When K3PuF6 in P2_1/c, No. 14 is calculated with HSE06, the calculated direct band gap is 3.69 eV. We ran HSE06 on Ba2CoUO6 in Fm-3m, No. 225 and found that its calculated direct band gap is 2.98 eV and its calculated Eg^SOC is 2.73 eV. When α-NaCuPO4 is calculated with HSE06, the calculated direct band gap is 4.05 eV. When Na2Pb3ThSe6 in C2/m, No. 12 is calculated with HSE06, the calculated direct band gap is 2.24 eV, the calculated Eg^SOC is 1.80 eV and the calculated min. direct gap (incl. SOC) is 1.80 eV. When Rb2AgInCl6 double perovskite is calculated with HSE06, the calculated direct band gap is 2.33 eV and the calculated Eg^SOC is 2.31 eV. When Na3GaSe3 in P2_1/c, No. 14 is calculated with HSE06, the calculated direct band gap is 3.28 eV and the calculated Eg^SOC is 3.19 eV. We ran HSE06 on BaCa2ZnF8 in P-1, No. 2 and found that its calculated direct band gap is 7.68 eV and its calculated Eg^SOC is 7.45 eV. When ordered Sr0.5Ca0.5S in R-3m, No. 166 is calculated with HSE06, the calculated direct band gap is 4.09 eV and the calculated Eg^SOC is 3.35 eV.